| compound | symmetry | case | method | result |
|---|---|---|---|---|
| Ca3Ga2Ge4 | C2/m | In substituting for Ge (next to 1 Ga and 2 Ge), 1 in 12 | HSE06 hybrid DFT | density of states within about 0.4 eV of the Fermi level 0.165 states/eV per atom |
| Ir | - | (0001)-cut slab, around 13 Å in thickness | r2SCAN meta-GGA | density of states within about 0.2 eV of the Fermi level 1.190 states/eV per atom |